First-principles data

TaNi$_{2}$Te$_{2}$ in Pnma, #62 / r2SCAN+rVV10 / E$_{form}$: -0.4 eV/atom
Zr$_{3}$Cd$_{2}$B$_{4}$ in P$\bar{3}$m1, #164 / r2SCAN / average volume per atom: 14 Å³ per atom
Pt$_{2}$Al$_{3}$Si in P4/nmm, #129 / r2SCAN / average volume per atom: 17 Å³ per atom
MgIn$_{2}$Ga in P1, #1 / r2SCAN / D$_{calc}$: 5.48 g/cm³ / energy relative to competing phases: 23 meV per atom / cohesive energy of the solid: 2.42 eV/atom / density of states at the Fermi level: 0.27 per eV per atom
Ba$_{2}$La$_{2}$NiAs$_{4}$ in P6$_{3}$/mmc, #194 / r2SCAN / average volume per atom: 29 Å³ per atom
Ir$_{2}$VO$_{7}$ in Cc, #9 / r2SCAN+rVV10 / E$_{form}$: -1.4 eV/atom
Na3Sr5Nb4V4O24 in C2, (22-1) surface / r2SCAN / γ$_{surf}$: 1.1 J m⁻²
CuFe$_{2}$O$_{4}$ in C2/m, #12 / r2SCAN+U / E$_{form}$: -1.3 eV/atom; vs measured: CuFe2O4 (phase not stated): formation enthalpy = -230.69 kcal/mol (single crystal, 298 K)
La12Co6Sn in Im-3 / r2SCAN (remark: the magnetic order is undecided) / total magnetic moment per atom: 0.0 μB/atom
In$_{2}$AlTe$_{3}$ in C2/m, #12 / r2SCAN+rVV10 / average volume per atom: 34 Å³ per atom
SrCoO$_{2}$F in P$\bar{1}$, #2 / r2SCAN+U / average volume per atom: 13 Å³ per atom
(001)-oriented Cr$_{2}$SiO$_{4}$ surface in Fddd, #70 / r2SCAN / γ$_{surf}$: 1.0 J m⁻²
Zn$_{2}$NI in Pnma, #62 / the Wannier-Mott model (on r2SCAN's masses and permittivity) (remark: by the Wannier-Mott model) / calculated binding energy of the exciton associated with the optical gap: 0.06 eV
MnCo2Ga5 in R-3m, (10-14) surface / r2SCAN / electron work function: 4.3 eV
Pd$_{3}$Al$_{2}$S$_{6}$ in Im$\bar{3}$m, #229 / rev-vdW-DF2 / calculated band gap: 0.0 eV
Hf$_{3}$Zn$_{11}$ in Immm, #71 / r2SCAN / E$_{form}$: -0.2 eV/atom
Ca$_{2}$Nb$_{3}$W$_{3}$O$_{18}$ in P$\bar{3}$m1, #164 / r2SCAN (remark: the magnetic order is undecided) / total magnetic moment per atom: 0.0 μB/atom
TiSn$_{2}$SiS$_{6}$ in P1, #1, no spin / r2SCAN+rVV10 / D$_{calc}$: 3.63 g/cm³ / cohesive energy of the solid: 4.34 eV/atom
Fe$_{5}$Ga$_{2}$Si in I4/mmm, #139 / r2SCAN / largest atomic magnetic moment: 2.62 μB / saturation magnetization: 0.00 T / unsigned degree of spin polarisation at E$_{F}$: 0.00 % / energy by which FM order is favored over the best competing order: -37 meV per magnetic atom
Sr$_{2}$NbO$_{4}$ in I4/mmm, #139 / r2SCAN / D$_{calc}$: 5.40 g/cm³ / cohesive energy of the solid: 6.10 eV/atom / density of states at the Fermi level: 0.238 per eV per atom
ZrAg$_{4}$As$_{3}$ in P2$_{1}$/m, #11 / r2SCAN+rVV10 / average volume per atom: 18 Å³ per atom
TaMnSi$_{2}$ in Cmcm, #63 / r2SCAN / E$_{form}$: -0.2 eV/atom
Ga$_{2}$Se$_{2}$S in Cc, #9 / r2SCAN+rVV10 / E$_{form}$: -0.7 eV/atom
CoMnO$_{3}$(OH) in Pc, #7 / r2SCAN+rVV10 / average volume per atom: 8 Å³ per atom
NbAs in P$\bar{6}$m2, #187 / r2SCAN+rVV10 / total magnetic moment per atom: 0.0 μB/atom
Fr$_{2}$PtSb$_{2}$ in Cmcm, #63 / r2SCAN / D$_{calc}$: 7.01 g/cm³ / energy relative to competing phases: -23 meV per atom
IrWO$_{5}$ in P2$_{1}$/c, #14 / r2SCAN+rVV10 / D$_{calc}$: 9.09 g/cm³ / energy relative to competing phases: 110 meV per atom / cohesive energy of the solid: 5.97 eV/atom / density of states at the Fermi level: 0.18 per eV per atom
FeCo$_{4}$Pt in P$\bar{6}$, #174 / r2SCAN / E$_{form}$: 0.0 eV/atom
Ba$_{2}$NiGe$_{2}$P$_{5}$ in P$\bar{1}$, #2 / r2SCAN (remark: the magnetic order is undecided) / largest atomic magnetic moment: 0.49 μB / saturation magnetization: 0.00 T / unsigned degree of spin polarisation at E$_{F}$: 0.00 % / energy by which FM order is favored over the best competing order: 0.0 meV per magnetic atom
Y$_{2}$O$_{3}$ in R3, #146 / r2SCAN / shear modulus: 36 GPa / Young's modulus: 95 GPa; vs measured: Y2O3 (Ia-3): shear modulus = 65 GPa, Young's modulus = 170 GPa (ceramic)
HfPdGe in F$\bar{4}$3m, #216 / r2SCAN / E$_{form}$: -0.8 eV/atom
Cr$_{2}$NbO$_{6}$ in Pc, #7 / r2SCAN+U / D$_{calc}$: 5.19 g/cm³ / energy relative to competing phases: 14 meV per atom / density of states at the Fermi level: 0.11 per eV per atom